Calculated properties

Pb$_{2}$Cs$_{2}$O$_{3}$ (R$\bar{3}$m)
functional: HSE06
calculated band gap: 1.97 eV